First-principles data

DFT-PBEsol run on CaF2-type PtAl2, Cr-for-Pt substitution, 1 in 8 finished: substitutional energy = 4.4 eV
DFT (LDA) run on Nb6PtAl in Pm-3, Zn substituting for Al, 1 in 4 (remark: doubtful: it includes the strain energy of another functional's geometry) finished: substitutional energy = 0.7 eV
AM05 run on BaV2P2 in I4/mmm, Mo substituting for V, 1 in 10 (remark: doubtful: it includes the strain energy of another functional's geometry) finished: substitutional energy = 0.4 eV
DFT-PBEsol run on L10 VIr in P4/mmm, Ni substituting for V, 1 in 16 finished: substitutional energy = 0.6 eV
rVV10 run on trigonal SrInP in P3m1, Zn-for-In substitution, 1 in 9 (remark: doubtful: it includes the strain energy of another functional's geometry) finished: substitutional energy = 0.5 eV
rVV10 run on TiSn4S2Se8 in P3m1, Cl substituting for S (site 2 of 2), 1 in 6 (remark: doubtful) finished: substitutional energy = -0.6 eV
r²SCAN+rVV10 run on β-ZnP2 in P2_1/c, Bi-for-P substitution (site 1 of 4), 1 in 32 (remark: doubtful: the cell isn't fully relaxed) finished: substitutional energy = 1.9 eV
SG4 run on rhombohedral Mg2Cd3S5 in R-3m, Al-for-Cd substitution (site 2 of 2), 1 in 9 (remark: doubtful) finished: substitutional energy = -0.4 eV
MS-PBEl run on monoclinic Ga4As3Sb in Cm, Te-for-Sb substitution (site 2 of 2), 1 in 6 (remark: doubtful: it includes the strain energy of another functional's geometry) finished: substitutional energy = 0.2 eV
DFT-PBEsol run on tetragonal La2PdCu3Zn4 in P-4m2, Co-for-Cu substitution (5-fold site), 1 in 12 finished: substitutional energy = 0.2 eV
r²SCAN+rVV10 run on β1-Cu3Al in Fm-3m, Au-for-Al substitution, 1 in 8 (remark: doubtful) finished: substitutional energy = 0.9 eV
r²SCAN-L run on ScAu2AgGa2 in P-3m1, Hf substituting for Sc, 1 in 6 (remark: doubtful: it includes the strain energy of another functional's geometry) finished: substitutional energy = 0.9 eV